DFT results

At the SevenNet-0 (machine-learned potential) level, tetragonal Cu2NiPbS4 [I-4] (under uniaxial strain of +0.8% in the [001] direction) shows an energy difference ΔE with respect to the unstrained lattice of 0.066 meV/atom and a uniaxial stress (+ tensile, − compressive) of 0.133 GPa. According to PET-OMAD-S (machine-learned potential), tetragonal ZrO2 [P42/nmc] (biaxial ε_∥ = +1%, (110) plane) has an energy difference ΔE with respect to the unstrained lattice of 2.710 meV/atom and an average of the two in-plane principal stresses (tension taken as positive) of 3.770 GPa. At the PBE+D3(BJ) level, In3GaP4 [P-43m] (-2.4% uniaxial strain along [110]) shows an energy difference ΔE with respect to the unstrained lattice of 4.144 meV/atom and a uniaxial stress (+ tensile, − compressive) of -2.377 GPa. At the DFT (LDA) level, hexagonal BN (+1.5% uniaxial deformation along [0001], cell otherwise fixed) shows an energy difference ΔE with respect to the unstrained lattice of 0.274 meV/atom and a uniaxial stress (+ tensile, − compressive) of 0.660 GPa. According to rigid-ion Morse (force field), BaSnO3 [Imma] (+0.8% uniaxial strain along [001]) (remark: doubtful) has an energy difference ΔE with respect to the unstrained lattice of 0.655 meV/atom and a uniaxial stress (+ tensile, − compressive) of 1.834 GPa. According to PET-OMat-S (machine-learned potential), wurtzite AlSb [P63mc] (biaxial ε_∥ = -2%, (10-10) plane) has an energy difference ΔE with respect to the unstrained lattice of 7.563 meV/atom and an average of the two in-plane principal stresses (tension taken as positive) of -2.050 GPa. At the PBE+D3(BJ) level, monoclinic WMo2S6 [Cm] (under uniaxial strain of -1.5% in the [010] direction) shows an energy difference ΔE with respect to the unstrained lattice of 2.943 meV/atom and a uniaxial stress (+ tensile, − compressive) of -3.562 GPa. According to MACE-MPA-0 (machine-learned potential), monoclinic MnCoNi6 [C2/m] (+1% equibiaxial strain in (001), other strain components zero) has an energy difference ΔE with respect to the unstrained lattice of 2.962 meV/atom and an average of the two in-plane principal stresses (tension taken as positive) of 4.130 GPa. At the PET-OMAD-S (machine-learned potential) level, trigonal MgZnO2 [P3m1] (under uniaxial strain of -1.5% in the [11-20] direction) shows an energy difference ΔE with respect to the unstrained lattice of 0.994 meV/atom and a uniaxial stress (+ tensile, − compressive) of -1.826 GPa. At the PET-OMat-S (machine-learned potential) level, monoclinic GeSiN2O [Cm] (-3% uniaxial deformation along [100], cell otherwise fixed) shows an energy difference ΔE with respect to the unstrained lattice of 6.992 meV/atom and a uniaxial stress (+ tensile, − compressive) of -6.048 GPa. At the non-SCC DFTB (tight binding) level, SiO2 [P6222] (-1% biaxial strain in the (10-10) plane) shows an energy difference ΔE with respect to the unstrained lattice of 1.761 meV/atom and an average of the two in-plane principal stresses (tension taken as positive) of -2.179 GPa. According to MS2, 2H-GaP (under uniaxial strain of +1% in the [11-20] direction) has an energy difference ΔE with respect to the unstrained lattice of 0.890 meV/atom and a uniaxial stress (+ tensile, − compressive) of 1.392 GPa. According to DFT (LDA), stannite Cu2ZnGeSe4 (biaxial ε_∥ = +3%, (001) plane) has an energy difference ΔE with respect to the unstrained lattice of 8.949 meV/atom and an average of the two in-plane principal stresses (tension taken as positive) of 2.277 GPa. At the DFT (PBE) level, zinc-blende GaSb [F-43m] (+3% uniaxial strain along [110]) shows an energy difference ΔE with respect to the unstrained lattice of 5.593 meV/atom and a uniaxial stress (+ tensile, − compressive) of 2.050 GPa. According to MACE-MPA-0 (machine-learned potential), monoclinic InGa2AlSb4 [Cm] (under uniaxial strain of +1.5% in the [100] direction) has an energy difference ΔE with respect to the unstrained lattice of 1.644 meV/atom and a uniaxial stress (+ tensile, − compressive) of 1.117 GPa. According to PET-OMat-S (machine-learned potential), rock-salt CaS (biaxial ε_∥ = +2.4%, (111) plane) has an energy difference ΔE with respect to the unstrained lattice of 8.700 meV/atom and an average of the two in-plane principal stresses (tension taken as positive) of 2.419 GPa. At the PBE+D3(BJ) level, trigonal WMoS2Se2 [P3m1] (+2.4% equibiaxial strain in (0001), other strain components zero) shows an energy difference ΔE with respect to the unstrained lattice of 16.61 meV/atom and an average of the two in-plane principal stresses (tension taken as positive) of 5.693 GPa. At the EAM (force field) level, rhombohedral Co2Ni3Cu2 [R3m] (biaxial ε_∥ = -3%, (0001) plane) shows an energy difference ΔE with respect to the unstrained lattice of 24.56 meV/atom and an average of the two in-plane principal stresses (tension taken as positive) of -12.64 GPa. At the DFT (PBEsol) level, monoclinic NaLiAs2Se4 [Cm] (under uniaxial strain of -1% in the [010] direction) shows an energy difference ΔE with respect to the unstrained lattice of 0.762 meV/atom and a uniaxial stress (+ tensile, − compressive) of -1.019 GPa. At the PET-OMat-S (machine-learned potential) level, ScInN2 [R-3m] (-0.8% biaxial strain in the (0001) plane) shows an energy difference ΔE with respect to the unstrained lattice of 1.962 meV/atom and an average of the two in-plane principal stresses (tension taken as positive) of -3.233 GPa. According to PET-OMat-S (machine-learned potential), tetragonal RbFeF4 [P4/mmm] (biaxial ε_∥ = +1%, (001) plane) has an energy difference ΔE with respect to the unstrained lattice of 1.418 meV/atom and an average of the two in-plane principal stresses (tension taken as positive) of 1.310 GPa. At the PET-MAD-S 1.6 (machine-learned potential) level, orthorhombic PtPdSi2 [Pmc21] (under uniaxial strain of -1% in the [001] direction) shows an energy difference ΔE with respect to the unstrained lattice of 0.694 meV/atom and a uniaxial stress (+ tensile, − compressive) of -1.494 GPa. According to EAM (force field), monoclinic W3Mo5 [C2] (+2.4% equibiaxial strain in (001), other strain components zero) has an energy difference ΔE with respect to the unstrained lattice of 34.93 meV/atom and an average of the two in-plane principal stresses (tension taken as positive) of 13.92 GPa. At the CHGNet 0.3.0 (machine-learned potential) level, rhombohedral KNbO3 [R3m] (+2% biaxial strain in the (0001) plane, other dimensions held) shows an energy difference ΔE with respect to the unstrained lattice of 7.559 meV/atom and an average of the two in-plane principal stresses (tension taken as positive) of 4.135 GPa. At the DFT (PBEsol) level, rhombohedral CaPbF4 [R-3m] (biaxial ε_∥ = -1%, (0001) plane) shows an energy difference ΔE with respect to the unstrained lattice of 1.314 meV/atom and an average of the two in-plane principal stresses (tension taken as positive) of -1.094 GPa. At the DFT (PBE) level, rhombohedral ScInO3 [R3c] (biaxial ε_∥ = -1.5%, (0001) plane) shows an energy difference ΔE with respect to the unstrained lattice of 5.614 meV/atom and an average of the two in-plane principal stresses (tension taken as positive) of -4.813 GPa. According to PBE+D3(BJ), CuSnO2 [P4mm] (-3.6% biaxial strain in the (001) plane) (remark: doubtful) has an energy difference ΔE with respect to the unstrained lattice of 28.23 meV/atom and an average of the two in-plane principal stresses (tension taken as positive) of -8.576 GPa. According to DFT (PBE), hexagonal ZnTe [P6422] (biaxial ε_∥ = +2.25%, (0001) plane) has an energy difference ΔE with respect to the unstrained lattice of 6.139 meV/atom and an average of the two in-plane principal stresses (tension taken as positive) of 1.586 GPa. At the PET-OMat-S (machine-learned potential) level, rhombohedral TaVMoC2 [R3m] (under uniaxial strain of +1.5% in the [1-100] direction) shows an energy difference ΔE with respect to the unstrained lattice of 2.796 meV/atom and a uniaxial stress (+ tensile, − compressive) of 5.077 GPa. According to SevenNet-l3i5 (machine-learned potential), hcp Au [P63/mmc] (biaxial ε_∥ = +0.5%, (11-20) plane) has an energy difference ΔE with respect to the unstrained lattice of 0.261 meV/atom and an average of the two in-plane principal stresses (tension taken as positive) of 0.473 GPa. According to PET-MAD-S 1.6 (machine-learned potential), cubic Ba2CaWO6 [Fm-3m] (biaxial ε_∥ = -0.8%, (001) plane) has an energy difference ΔE with respect to the unstrained lattice of 1.753 meV/atom and an average of the two in-plane principal stresses (tension taken as positive) of -2.353 GPa. At the DFT (PBEsol) level, trigonal CdZnSeTe [P3m1] (biaxial ε_∥ = -1%, (0001) plane) shows an energy difference ΔE with respect to the unstrained lattice of 1.651 meV/atom and an average of the two in-plane principal stresses (tension taken as positive) of -0.837 GPa.